Simulation summary

| compound | system | theory | Wiberg bond index of the Y–O bond to the leaving group | IAO charge on the central Y atom [e] | intrinsic atomic orbital (IAO) charge of the departing oxygen [e] | Y-F WBO (newly formed bond) |
|---|---|---|---|---|---|---|
| the intermediate in the aqueous cleavage of the Y-O bond of YCl2(H2O)-OY(OH)2(H2O) (a cluster model of Y2O3) by HF | 3 further explicit waters, etchant at 1 mol/L, a path on which the metal first binds the new group; at this point: with the bond whole and a new group other than water on the metal | ωB97M-V/SMD//B3LYP-D4 | 0.47 | 1.22 | -0.82 | 0.53 |